DFT results

AlHg2CuTe4 (I-4, No. 82), temperature: 300, bands: hse06, carriers: electrons, doping: 19 | strained cells' levels (r²SCAN, without spin-orbit coupling) | electrons' deformation potential: 6.2 eV